Simulation summary

## (100)-oriented CrCTe surface (Pmn21), 6.8 Å thin film
DFT-PBE results
calculated bandgap: 0.00 eV

## SnPbSe2 (P4/mmm)
mBJ results
calculated bandgap: 0.00 eV